First-principles data

| Crystal | Symmetry | Case | Functional | Remark | Surface formation energy [J/m^2] |
|---|---|---|---|---|---|
| N-phase NaNbO3 | - | (11-20) surface, 5.4 Å thick film | MACE-MPA-0 (machine-learned potential) | - | 0.65 |
| BiSb | R3m, #160 | (11-20) surface, 13.3 Å thick film | SevenNet-l3i5 (machine-learned potential) | - | 0.30 |
| Pt2GeSi | Pmc21 | (010) surface, 12.1 Å film | DFT-PBE | - | 1.59 |
| CrB-type SrSi | - | (100) surface, 9.6 Å thick film | PBE+D3(BJ) | - | 1.11 |
| InGa2N3 | Cm, #8 | (010) surface, 15.0 Å thick film | DFT-PBE | - | 1.40 |
| CeRhAs | Pnma, #62 | (010) surface, 8.6 Å thick film | DFT (LDA) | - | 1.54 |
| PbSiO4 | Pmn21, #31 | (100) surface, 7.5 Å thick film | MACE-MPA-0+D3(BJ) (machine-learned potential) | - | 0.69 |
| Heusler MgNi2Sn | - | (110) surface, 8.7 Å thick film | DFT-PBE | - | 0.99 |
| ZrGeSi | F222, #22 | (110) surface, 4.4 Å thick film | DFT (r2SCAN) | doubtful: it includes the strain energy of another functional's geometry | 1.46 |
| orthorhombic PtSi | Pnma | (001) surface, 8.9 Å film | DFT-PBEsol | - | 1.73 |
| Ti2CN | P-3m1, #164 | (10-10) surface, 10.4 Å thick film | optB88-vdW | doubtful: it includes the strain energy of another functional's geometry | 2.71 |
| CSi2N4 | P21/m, #11 | (010) surface, 6.9 Å thick film | non-SCC DFTB (tight binding) | doubtful: the cell isn't fully relaxed | 0.80 |